DFT results

HLE17 gives a MoPAs(1 1 0) slab (C2/m, monoclinic) (film thickness 8.9 Å) an electron work function of 5.7 eV. LDA predicts that an Al2PdZr2(1 0 0) slab (P4/mbm, tetragonal) (film thickness 19.4 Å) has an electron work function of 3.7 eV. GGA-PBEsol predicts that an Ag2Te2Se(1 0 0) slab (C2/m, monoclinic) (film thickness 10.4 Å) has an electron work function of 5.0 eV. r²SCAN gives an IrRbTe2(11-20) slab (R-3m, rhombohedral) (film thickness 4.1 Å) (remark: doubtful) an electron work function of 3.4 eV. GGA-PBEsol gives a TiHf4N5(1 1 0) slab (I4/m, tetragonal) (film thickness 10.0 Å) an electron work function of 2.8 eV. vdW-DF-cx predicts that a Zn2Cu4Y(1 0 0) slab (I4/mmm, tetragonal) (film thickness 9.5 Å) has an electron work function of 4.0 eV. HSE12s predicts that a SnAu3Mg2Sr3(0 1 0) slab (Amm2, orthorhombic) (film thickness 6.7 Å) (remark: doubtful) has an electron work function of 2.7 eV. GGA-PBEsol predicts that the (110) surface of Fe3CoPt4 (P4/mmm) (9.5 Å film) has an electron work function of 5.0 eV. r²SCAN predicts that the (100) surface of φ-AgIn2 (I4/mcm) (13.6 Å film) has an electron work function of 4.1 eV. LDA predicts that a caesium hexachloroosmate(1 1 1) slab (Fm-3m, cubic) (film thickness 11.7 Å) has an electron work function of 5.1 eV. HSEsol+SOC predicts that the (001) surface of CaLa2Zn (Immm) (12.3 Å film) has an electron work function of 2.6 eV. r²SCAN predicts that a Nb2ZrBaO8(11-20) slab (P-3m1, trigonal) (film thickness 8.8 Å) has an electron work function of 5.2 eV. r²SCAN+D3(BJ) predicts that a nanosheet of MoTiSe4 (Cm, monoclinic) (1L) has an electron work function of 5.8 eV. r²SCAN gives a V2Nb(10-10) slab (P6_3/mmc, hexagonal) (film thickness 13.1 Å) an electron work function of 4.0 eV. r²SCAN predicts that the (010) surface of Cs2AuCdO (P21/m) (7.3 Å film) has an electron work function of 2.4 eV. r²SCAN gives the (100) surface of CaMg2Cu4 (I4/mmm) (13.1 Å film) an electron work function of 4.0 eV. HSE predicts that the (100) surface of AgCu2Al (Pmmn) (12.9 Å film) has an electron work function of 4.8 eV. HISS+SOC gives a (100) surface slab of In3Au (thickness ≈ 10 Å, Ag substituted for the outermost In) (remark: doubtful: the cells may differ in a second way, such as a distortion that only some of them made, so their differences needn't come from the stated change) an electron work function of 4.5 eV. HSE gives a PtFe2Mn(1 0 0) slab (I4/mmm, tetragonal) (film thickness 3.6 Å) (remark: not the ground state) an electron work function of 4.0 eV. BEEF-vdW predicts that a CrNb2Ta2N5(1 1 0) slab (I4mm, tetragonal) (film thickness 8.6 Å) (remark: not the ground state) has an electron work function of 3.4 eV. GGA-PBEsol predicts that a Rh2Cr(0 1 0) slab (Cmcm, orthorhombic) (film thickness 20.5 Å) has an electron work function of 5.1 eV. v2-sregTM predicts that an IrCrVSi(1 1 0) slab (F-43m, cubic) (film thickness 8.2 Å) (remark: doubtful) has an electron work function of 4.8 eV. r²SCAN predicts that a PtNb4(1 0 0) slab (Fmmm, orthorhombic) (film thickness 3.4 Å) has an electron work function of 3.7 eV. GGA-PBEsol gives a Rh2WMg(1 1 0) slab (P4/mmm, tetragonal) (film thickness 6.1 Å) an electron work function of 4.5 eV. r²SCAN predicts that a (11-20) surface slab of Zn6Ir2Mg (~7 Å slab cut parallel to the {10-10} planes of the hexagonal parent structure) has an electron work function of 4.2 eV. r²SCAN gives the (11-20) surface of CoPdNi2 (P-6m2) (3.8 Å film) an electron work function of 4.5 eV. r²SCAN predicts that a CuNiPdLa2(0 1 0) slab (P2_1/m, monoclinic) (film thickness 8.3 Å) has an electron work function of 2.8 eV. LDA predicts that a Ni2BaSi(1 0 0) slab (Pmmn, orthorhombic) (film thickness 4.0 Å) has an electron work function of 3.1 eV. HSEsol gives an Au4Rh(1 1 0) slab (I4/m, tetragonal) (film thickness 13.5 Å) an electron work function of 5.3 eV. HSEsol predicts that an AgAu4Mn(1 1 0) slab (P4/mmm, tetragonal) (film thickness 9.5 Å) (remark: not the ground state) has an electron work function of 4.8 eV. LDA gives an Al3CuNi2(1 1 0) slab (P4/mmm, tetragonal) (film thickness 4.1 Å) an electron work function of 4.9 eV. rev-vdW-DF2 predicts that a W5Nb2(10-11) slab (R-3m, rhombohedral) (film thickness 7.6 Å) has an electron work function of 4.2 eV.